{"formula": "reaction Mo(PhEt)2(g) + 16 HCOOH(g) → Mo(s) + 32 CO(g) + 26 H2(g)", "case": "PhEt: ethylbenzene", "xc": "optB88-vdW//rev-vdW-DF2", "remark": "this method missed its lab check, putting depositions too far uphill", "electronic reaction energy [eV]": 37.46, "reaction free energy with each gas at 1 bar (200 °C) [eV]": 3.32, "reaction free energy with each gas at 1 bar (300 °C) [eV]": -2.38, "reaction free energy with each gas at 1 bar (400 °C) [eV]": -8.11}